DFT results

Calculations on Cu3Al [Pmmn] ((111) top surface, current along [10-1], single crystal with fully diffuse surfaces, with the a axis shorter than b) with r²SCAN + a Boltzmann size-effect model (remark: not checked against measurements; its bulk resistivity comes from a calculation that missed its lab check) yield a square-wire resistivity at 295 K (5 nm wide) of 19.7 μΩ cm, a square-wire resistivity at 295 K (10 nm wide) of 11.9 μΩ cm and a square-wire resistivity at 295 K (20 nm wide) of 8.03 μΩ cm.